A two-dimensional (2D) nanosheet of CdSnSSe (-1.6% biaxial strain in its plane) was studied in DFT (PBEsol), where its valence band maximum below the vacuum level equals 4.0 eV.
Within DFT (r2SCAN), a sheet of InS (-1.5% uniaxial strain in its plane, at right angles to a shortest lattice vector) is found to have a valence band maximum below the vacuum level of 6.7 eV.